r2SCAN molecular dynamics gives the recoil ejection of TiF from the surface of fluorinated anatase TiO2(101), with 5.2 terminal F and 5.2 bridging F per nm² (kick along the outward normal to the group TiF as a whole with ligands that it shared with its neighbours, which has 5 Ti-O and 1 F-Ti bonds to the surface and whose Ti lies 2.80 Å below the highest atom, 1.16 nm² cell at 0 K, one trajectory after a recoil of 24.8 eV, the departing fragment being the kicked atoms with any ligands that hung on them, less any that have broken away) a rise of the departing fragment (at 58.51 fs) of 3.51 Å, a rise of the departing fragment (at 73.94 fs) of 4.05 Å, a rise of the departing fragment (at 89.27 fs) of 4.52 Å, a rise of the departing fragment (at 109.56 fs) of 5.02 Å and a rise of the departing fragment (at 130.07 fs) of 5.52 Å.
r2SCAN molecular dynamics predicts that the recoil ejection of HfF2 from the surface of HfO2(-111) in its monoclinic phase, terminated by 2.3 terminal and 2.3 bridging OH per square nanometre, with OH then replaced by F at a density of 3.1 per square nanometre (single trajectory, E_recoil = 17.37 eV, HfF2 with its bridging ligands kicked collectively along the outward normal, 5 Hf–O + 1 F–Hf bonds to the surface, Hf depth 1.85 Å below the top atom, cell area 1.31 nm², 0 K, leaving fragment = kicked atoms + ligands still attached − any lost) (remark: may be off, as the trajectory didn't conserve energy well) has a rise of the departing fragment (at 155.8 fs) of 3.51 Å, a rise of the departing fragment (at 205.3 fs) of 4.01 Å and a rise of the departing fragment (at 263.8 fs) of 4.50 Å.
r2SCAN molecular dynamics gives the recoil ejection of MoN from the surface of initially bare Mo(110), then modified (added N: 3.6 per nm²) (kick along the outward normal to the group MoN as a whole with ligands that it shared with its neighbours, which has 10 Mo-Mo and 2 N-Mo bonds to the surface and whose Mo lies 1.08 Å below the highest atom, 0.84 nm² cell at 0 K, one trajectory after a recoil of 10.93 eV, the departing fragment being the kicked atoms with any ligands that hung on them, less any that have broken away) a rise of the departing fragment (at 134.97 fs) of 3.53 Å, a rise of the departing fragment (at 199.18 fs) of 4.01 Å and a rise of the departing fragment (at 232.86 fs) of 4.76 Å.
r2SCAN molecular dynamics gives the recoil ejection of SiF(OH) from the surface of initially bare α-quartz SiO2(0001), closed by siloxane bridges, then modified (added HF: 3.5 per nm²) (kick along the outward normal to the group SiF(OH) as a whole, which has 2 Si-O bonds to the surface and whose Si lies 2.08 Å below the highest atom, 1.44 nm² cell at 0 K, one trajectory after a recoil of 19.79 eV, the departing fragment being the kicked atoms with any ligands that hung on them, less any that have broken away) a rise of the departing fragment (at 184.09 fs) of 3.50 Å.
r2SCAN molecular dynamics gives the recoil ejection of SiH from the surface of H-terminated Si(100)-(2×1) (one H per dimer atom) (kick 50° from the outward normal at a random open azimuth to the group SiH as a whole, which has 3 Si-Si bonds to the surface and whose Si lies 1.39 Å below the highest atom, 1.18 nm² cell at 0 K, one trajectory after a recoil of 10.14 eV, the departing fragment being the kicked atoms with any ligands that hung on them, less any that have broken away) a rise of the departing fragment (at 155.13 fs) of 3.50 Å and a rise of the departing fragment (at 259.48 fs) of 4.00 Å.
r2SCAN molecular dynamics gives the recoil ejection of SiCl2 from the surface of reconstructed NH2,NH-terminated amorphous Si3N4 after addition of HCl at 6.9 per nm² (single trajectory, 28.07 eV kick to the whole SiCl2 group along the outward normal (2 Si-N surface bonds, Si 4.09 Å below the topmost atom), 1.16 nm² cell at 0 K, fragment taken as the kicked atoms with the ligands they carried, less any lost on the way) (remark: a learned potential made the glass) a rise of the departing fragment (at 7.3 fs) of 0.53 Å, a rise of the departing fragment (at 14.65 fs) of 1.04 Å, a rise of the departing fragment (at 22.08 fs) of 1.51 Å, a rise of the departing fragment (at 31.04 fs) of 2.03 Å, a rise of the departing fragment (at 40.45 fs) of 2.54 Å and a rise of the departing fragment (at 50.54 fs) of 3.05 Å.
r2SCAN molecular dynamics gives the recoil ejection of In from the surface of a-InGaZnO4 with OH (reconstructed) (kick along the outward normal to the In atom, which has 6 In-O bonds to the surface and lies 2.19 Å below the highest atom, 1.16 nm² cell at 0 K, one trajectory after a recoil of 10.3 eV, the departing fragment being the kicked atoms with any ligands that hung on them, less any that have broken away) (remark: may be off, as the trajectory didn't conserve energy well; a learned potential made the glass) a rise of the departing fragment (at 181.18 fs) of 3.50 Å, a rise of the departing fragment (at 238.18 fs) of 4.00 Å and a rise of the departing fragment (at 289.18 fs) of 4.51 Å.
r2SCAN molecular dynamics gives the recoil ejection of WH from the surface of initially bare W(110), then modified (added H: 3.5 per nm²) (kick along the outward normal to the group WH as a whole with ligands that it shared with its neighbours, which has 10 W-W and 2 H-W bonds to the surface and whose W lies 1.06 Å below the highest atom, 0.85 nm² cell at 0 K, one trajectory after a recoil of 10.88 eV, the departing fragment being the kicked atoms with any ligands that hung on them, less any that have broken away) a rise of the departing fragment (at 16.19 fs) of 0.53 Å, a rise of the departing fragment (at 31.59 fs) of 1.00 Å, a rise of the departing fragment (at 51.39 fs) of 1.54 Å, a rise of the departing fragment (at 71.19 fs) of 2.01 Å, a rise of the departing fragment (at 97.04 fs) of 2.50 Å and a rise of the departing fragment (at 131.55 fs) of 3.02 Å.